compound  space group  theory  result
LaGaOS2  Pbcm  r²SCAN with independent particles and HSE06's gap, at 589 nm  optical birefringence at λ = 589 nm (provided ħω is below the direct bandgap) 0.151; sub-direct-gap refractive index n(589 nm) 2.54
KRbTe(101) slab  P4/nmm  r²SCAN+rVV10  surface formation energy 0.24 J/m2